Computed values

Q: What does hybrid DFT (HSE06) give for FeCuSi (Cmcm) (under 16 GPa)?
A: The magnetic moment is 0.00 μB per atom.

Q: What does PBEsol+SOC give for U3RuRh2Sn3 (P-6) ((0001) biaxial strain, ε = +0.5%)?
A: The magnetic moment is 0.53 μB per atom.

Task: estimate the HISS result for HfZr2VN4 (C2) (antiferromagnetic order between adjacent (110) planes).
Answer: magnetic moment 0.00 μB per atom

Q: What does DFT (r2SCAN) give for Zr2VN3 (Immm) (uniaxially strained by -0.5% along [100])?
A: The magnetic moment is 0.33 μB per atom.

Task: estimate the BEEF-vdW result for Mn2Fe2Ni3 (R3m) (under 10 GPa).
Answer: magnetic moment 0.53 μB per atom

Q: What does PBEsol+SOC give for Cr2Pd3Pt5 (Pm) (antiferromagnetic order between adjacent (001) planes)?
A: The magnetic moment is 0.01 μB per atom.

Q: What does vdW-DF give for NbVSe4 (Pm) (lattice fixed to that of NbMoSe4)?
A: The magnetic moment is 0.33 μB per atom.

Task: estimate the hybrid DFT (HSE06) result for RuNi2Pt2Pd (P4/mmm) ((001) biaxial strain, ε = -1%).
Answer: magnetic moment 0.54 μB per atom

Q: What does TM give for CrNi3 (Pmmm) (remark: doubtful)?
A: The magnetic moment is 0.26 μB per atom.

Q: What does DFT (PBEsol) give for CeIr3B (Pm-3m) ((001) biaxial strain, ε = -2.4%)?
A: The magnetic moment is 0.01 μB per atom.

Task: estimate the DFT (PBEsol) result for TiAu2Zn (P4/mmm).
Answer: magnetic moment 0.19 μB per atom

Q: What does DFT (LDA) give for MnPtCu2 (P4/mmm)?
A: The magnetic moment is 1.11 μB per atom.